Computed values

r2SCAN predicts that AgH2As3O9 [P-1] has an elastic modulus c45 of 2.5 GPa, an elastic modulus c46 of -3.6 GPa and an elastic modulus c56 of -5.3 GPa. r2SCAN gives YNb6Sn6 [P6/mmm] an elastic modulus c11 of 244 GPa, an elastic modulus c12 of 81.3 GPa, an elastic modulus c13 of 61.2 GPa, an elastic modulus c33 of 234 GPa and an elastic modulus c44 of 76.4 GPa. r2SCAN gives Ca4Rh7Bi6 [Im-3m] an elastic modulus c11 of 165 GPa, an elastic modulus c12 of 62.8 GPa and an elastic modulus c44 of 53.9 GPa. r2SCAN predicts that MgZr2Rh3 [P4/mmm] has an elastic modulus c11 of 184 GPa, an elastic modulus c12 of 172 GPa, an elastic modulus c13 of 92.7 GPa, an elastic modulus c33 of 230 GPa, an elastic modulus c44 of 50.1 GPa and an elastic modulus c66 of 70.4 GPa. r²SCAN+rVV10 gives C5H8N4O3 [P21] an elastic modulus c44 of 6.4 GPa, an elastic modulus c55 of 3.0 GPa, an elastic modulus c66 of 5.1 GPa, an elastic modulus c15 of -1.2 GPa, an elastic modulus c25 of 2.1 GPa and an elastic modulus c35 of 3.7 GPa. r²SCAN+rVV10 predicts that AuSbSe [Cm] has an elastic modulus c46 of -17.0 GPa. r²SCAN+U gives Mn3Sn(PO4)6 [P1] an elastic modulus c11 of 125 GPa, an elastic modulus c12 of 19.1 GPa, an elastic modulus c13 of 48.2 GPa, an elastic modulus c22 of 131 GPa, an elastic modulus c23 of 52.4 GPa and an elastic modulus c33 of 103 GPa. r2SCAN gives Sc11Ir4 [Fm-3m] an elastic modulus c11 of 172 GPa, an elastic modulus c12 of 74.2 GPa and an elastic modulus c44 of 29.8 GPa. r2SCAN gives Ba2Mg3Ag2 [C2/m] an elastic modulus c11 of 39.5 GPa, an elastic modulus c12 of 21.6 GPa, an elastic modulus c13 of 16.7 GPa, an elastic modulus c22 of 49.0 GPa, an elastic modulus c23 of 25.1 GPa and an elastic modulus c33 of 45.1 GPa. r2SCAN gives Sr2RhO4 [I41/acd] an elastic modulus c11 of 196 GPa, an elastic modulus c12 of 98.6 GPa, an elastic modulus c13 of 91.3 GPa, an elastic modulus c33 of 229 GPa, an elastic modulus c44 of 49.7 GPa and an elastic modulus c66 of 86.7 GPa. r²SCAN+rVV10 gives C7H11N3O5 [P21] an elastic modulus c46 of -0.1 GPa. r2SCAN gives NpAsSe [P21/m] an elastic modulus c44 of 42.1 GPa, an elastic modulus c55 of 44.5 GPa, an elastic modulus c66 of 78.3 GPa, an elastic modulus c15 of 0.5 GPa, an elastic modulus c25 of -2.3 GPa and an elastic modulus c35 of -2.1 GPa.